First-principles data

Na2PtSe2 (Cmc21), (010) surface, ending in Se over Na
functional: r2SCAN
surface energy: 0.57 J/m^2